DFT results

Calculations on the (001) surface plane of monoclinic Sc2Co3Si5 (space group C2/c) with r²SCAN yield a surface energy per unit area of 1.6 J m-2.
Calculations on the (110) surface plane of orthorhombic Nb2Ga2GeSi (space group Amm2) with r²SCAN yield a surface energy per unit area of 1.6 J m-2.
With LDA, we obtain for the (0001) surface plane of hexagonal CdScHf2N2 (space group P63/mmc) a surface energy per unit area of 1.8 J m-2.
Calculations on the (02-21) surface of δ-Ni2Al3 (space group P-3m1) (no spin) with r²SCAN yield a surface energy per unit area of 2.0 J m-2.